When neutral V_N in B1 NY is calculated with r2SCAN meta-GGA, the change of the net moment by a vacancy is 0.00 μB. When a neutral Ag vacancy in Hf4AgHg in P4/mmm is calculated with r2SCAN+rVV10, the change of the net moment by a vacancy is 0.00 μB.